DFT results

At the rev-vdW-DF2 level, RhCl(CO)2(ads) → RhCl(CO)(ads) + CO(ads) on Al-covered Rh(111), initial Al coverage 11.9 atoms nm⁻² (supercell area of 1.01 nm²) (remark: this method missed its lab check on clean surfaces' barriers; a bond is so stretched that an adsorbate may be little more than its pieces; an adsorbed state may be short-lived; it may split as it lands; the search may have missed a lower arrangement of the layer) shows an activation barrier relative to the adsorbed reactant of 0.70 eV.
According to optB88-vdW//rev-vdW-DF2, the reaction NHN* → NH* + N* on Ir(100) (remark: the same calculation in rev-vdW-DF2 missed its lab check) has an activation barrier relative to the adsorbed reactant of 0.47 eV.
According to rev-vdW-DF2, the reaction N2H4* → 2 NH2* on Ru(0001) precovered with 1.3 cod per nm² (1.59 nm² cell, cod: 1,5-cyclooctadiene) (remark: this method missed its lab check on clean surfaces' barriers) has an activation barrier relative to the adsorbed reactant of 0.27 eV and an ETS − E(separately adsorbed products) of 2.03 eV.